Computed values

Calculations on SrLa₂Rh₉ (R-3m) with r2SCAN yield a shortest Rh–Rh distance of 2.61 Å, a minimum La–Rh interatomic distance of 3.06 Å and a minimum Sr–Rh interatomic distance of 3.08 Å.